Crystal  Space group  System  Method  Remark  Result
RhSbO3(TeO3)  P1  -  r2SCAN+rVV10  -  calculated min. direct gap 1.13 eV
Na13Sn4TcO18  C2  -  r2SCAN+rVV10  -  cell volume per atom 11.9 Å3/atom
Co2B2O3Se3  P1  -  r2SCAN+rVV10  -  formation energy from the elements -1.40 eV atom⁻¹
CdAs  Pbca  -  r²SCAN  -  calculated electronic band gap 0.41 eV
Cu4OI2  P222  -  r2SCAN+rVV10  -  ρ 5.96 g cm⁻³; energy relative to competing phases 92 meV atom⁻¹; cohesive energy Ec 3.43 eV atom⁻¹; N(EF) 0.09 per eV per atom
Zn2Au2O3  R-3m  -  r²SCAN  -  calculated electronic band gap 0.00 eV
Bi2VO4  P1  -  r2SCAN+U+rVV10  the magnetic order is undecided  largest atomic magnetic moment 0.72 μ_B; saturation magnetization 0.01 T; magnitude of the spin polarisation of the Fermi-level density of states 1 %
Mg2BN2F  R-3m  -  HSE  -  calculated electronic band gap 4.28 eV
Ba4Ca3MgSi4  Pm  -  r²SCAN  -  cell volume per atom 31.8 Å3/atom
PdInF5  C222_1  -  PET-OMat, harmonic, on a structure that the potential relaxed and DFT didn't  -  lowest Γ-point optical phonon frequency from a machine-learned potential (negative if imaginary) 14 1/cm; ML-potential frequency of the top Gamma-point phonon excluding the LO shift 553 1/cm; minimum phonon frequency over cell-doubling q-points with a machine-learned interatomic potential (negative values denote imaginary frequencies) 7 1/cm; frequency of the most unstable phonon mode with a machine-learned interatomic potential (negative, or 0 if all modes are stable) 0 1/cm; maximum phonon frequency (machine-learning potential) 565 1/cm; average phonon frequency from a machine-learning interatomic potential 227 1/cm
Al4O5  P-1  -  r²SCAN  -  ρ 3.50 g cm⁻³; energy relative to competing phases 61 meV atom⁻¹; cohesive energy Ec 6.18 eV atom⁻¹; N(EF) 0.02 per eV per atom
Cu2NiS2  P-42_1m  -  r²SCAN  -  bulk modulus K 103 GPa
AuAs2P  I-42d  (211) surface  r2SCAN+rVV10  -  surface energy 0.49 J m⁻²
Ga2ZrO5  P2/c  -  r²SCAN  -  cell volume per atom 10.5 Å3/atom
ScGaAl2O6  Pna2_1  -  r²SCAN  -  formation energy from the elements -3.11 eV atom⁻¹
AgBiTeSe  F-43m  -  HSE  -  calculated electronic band gap 0.72 eV
Sn3Sb4  P-43m  (110) slab  r2SCAN+rVV10  -  surface energy 0.59 J m⁻²
Sc2OsCd  P4/mmm  -  r2SCAN+rVV10  -  magnetic moment 0.00 μB/atom
ErZrSbO5  P2/c  -  r2SCAN+rVV10  -  formation energy from the elements -3.16 eV atom⁻¹
YGa3N4  Pmn2_1  -  r²SCAN  -  cell volume per atom 12.0 Å3/atom
BaCuFeF6  Pnma  -  r2SCAN+U  the magnetic order is undecided  largest atomic magnetic moment 3.73 μ_B; saturation magnetization 0.47 T; magnitude of the spin polarisation of the Fermi-level density of states 100 %
MnCrSiO4  Pnma  -  r2SCAN+U  -  ρ 4.15 g cm⁻³
SrCO3  P-62m  -  DD-RSH-CAM with spin-orbit coupling  -  calculated electronic band gap 8.09 eV
Fe4Ni2Pt  Cmmm  -  r²SCAN  -  magnetic moment 1.91 μB/atom